Simulation summary

At the PBEsol level, a (11-20)-oriented surface of ordered Sc₀.₅In₀.₅N (space group R-3m) (4.9 Å slab) (remark: doubtful: it includes the strain energy of another functional's geometry) shows a surface energy of 2.35 J/m^2.

According to vdW-DF-cx, the (101) surface of theta-Al2Cu (space group I4/mcm) (7.5 Å film) (remark: doubtful: it includes the strain energy of another functional's geometry) has a surface energy of 1.53 J/m^2.

At the LDA level, a (010)-oriented surface of ordered WSi₁.₅Ge₀.₅ (space group Amm2) (9.1 Å slab) (remark: doubtful: it includes the strain energy of another functional's geometry) shows a surface energy of 2.43 J/m^2.

At the PW91 level, the (0001) surface of Pb3Sn (space group P63/mmc) (5.6 Å film) (remark: doubtful: it includes the strain energy of another functional's geometry) shows a surface energy of 0.18 J/m^2.

According to rigid-ion Morse (force field), a (001)-oriented surface of B1 BaO (14.0 Å slab) has a surface energy of 0.58 J/m^2.

According to SevenNet-0 (machine-learned potential), a (101)-oriented surface of Al₄CuRu (space group P4/mmm) (6.7 Å slab) has a surface energy of 1.07 J/m^2.

According to PBEsol, the (10-10) surface of AuCdSn2 (space group P-3m1) (7.8 Å film) has a surface energy of 0.59 J/m^2.

According to PET-OMat-S (machine-learned potential), a (100)-oriented surface of CuNi₂Sn (space group Ama2) (4.2 Å slab) has a surface energy of 1.16 J/m^2.

According to PBE+D3(BJ), a (100)-oriented surface of wurtzite-derived N₂SiZn (7.9 Å slab) (remark: doubtful: it includes the strain energy of another functional's geometry) has a surface energy of 2.45 J/m^2.

At the PET-OMat-S (machine-learned potential) level, the (10-10) surface of AgCu2 (space group P-3m1) (9.3 Å film) shows a surface energy of 1.05 J/m^2.

At the PBE level, a (11-20)-oriented surface of CoCu (space group P-6m2) (6.1 Å slab) (remark: doubtful: it includes the strain energy of another functional's geometry) shows a surface energy of 2.36 J/m^2.

At the LDA level, a (11-20)-oriented surface of CV₂ (space group P-3m1) (7.2 Å slab) (remark: doubtful: it includes the strain energy of another functional's geometry) shows a surface energy of 3.85 J/m^2.

At the PBEsol level, a (010)-oriented surface of CaF₄Mg (space group Cmmm) (3.6 Å slab) (remark: doubtful: it includes the strain energy of another functional's geometry) shows a surface energy of 0.69 J/m^2.

At the PBE level, a (11-20)-oriented surface of GePt₂SiTi₂ (space group R3m) (6.2 Å slab) (remark: doubtful: it includes the strain energy of another functional's geometry) shows a surface energy of 2.06 J/m^2.

According to r2SCAN, a (100)-oriented surface of BLaNNi (space group P4/nmm) (7.4 Å slab) (remark: doubtful: it includes the strain energy of another functional's geometry) has a surface energy of 1.64 J/m^2.

At the PBE level, a (100)-oriented surface of epsilon-Cu₃Sn (space group Pmmn) (4.3 Å slab) (remark: doubtful: it includes the strain energy of another functional's geometry) shows a surface energy of 0.68 J/m^2.

According to r2SCAN, a (101)-oriented surface of BiO₂Y₂ (space group I4/mmm) (11.1 Å slab) has a surface energy of 0.99 J/m^2.

According to PBEsol, the (100) surface of SrBiO2I (space group Cmcm) (5.9 Å film) has a surface energy of 0.74 J/m^2.

At the PBEsol level, the (11-20) surface of NaTaN2 (space group R-3m) (6.2 Å film) shows a surface energy of 1.50 J/m^2.

At the PBEsol level, the (10-10) surface of AgLiCl2 (space group R-3m) (6.4 Å film) shows a surface energy of 0.28 J/m^2.

At the PBE level, a (110)-oriented surface of Cu (19.3 Å slab) shows a surface energy of 1.51 J/m^2. Measurements on Cu (Fm-3m) find a mean surface energy of 1.65 J/m² (solid-vapor).

At the SevenNet-0+D3(BJ) (machine-learned potential) level, a (001)-oriented surface of O₃SnZn (space group C2/m) (7.7 Å slab) shows a surface energy of 1.03 J/m^2.

According to SevenNet-0 (machine-learned potential), a (001)-oriented surface of rutile F₂Mg (space group P4₂/mnm) (10.8 Å slab) has a surface energy of 0.99 J/m^2.

According to SevenNet-0 (machine-learned potential), a (110)-oriented surface of GeIrRuSi (space group P4mm) (8.2 Å slab) has a surface energy of 1.01 J/m^2.

According to PBE, a (100)-oriented surface of HgNa₂O₂ (space group I4/mmm) (6.9 Å slab) has a surface energy of 0.50 J/m^2.

At the PET-OMat-S (machine-learned potential) level, the (010) surface of CoNiGe2 (space group Pmn21) (16.0 Å film) shows a surface energy of 1.89 J/m^2.

According to PET-OMat-S (machine-learned potential), a (010)-oriented surface of Co₃NiSi₂ (space group P2₁/m) (3.7 Å slab) has a surface energy of 2.12 J/m^2.

According to PBE, the (001) surface of CoNiSi2 (space group P21) (4.5 Å film) has a surface energy of 1.30 J/m^2.

According to PBE, a (11-20)-oriented surface of C₂CrNb (space group P-6m2) (8.7 Å slab) (remark: doubtful) has a surface energy of 2.61 J/m^2.

At the PBEsol level, a (10-10)-oriented surface of NZr (space group P6₃/mmc) (5.5 Å slab) shows a surface energy of 1.67 J/m^2.

According to PET-MAD-S 1.6 (machine-learned potential), the (001) surface of FeSi-type OsSi (space group P213) (7.2 Å film) has a surface energy of 3.00 J/m^2.

According to PBEsol, a (110)-oriented surface of NNb (space group I4₁md) (5.1 Å slab) has a surface energy of 3.10 J/m^2.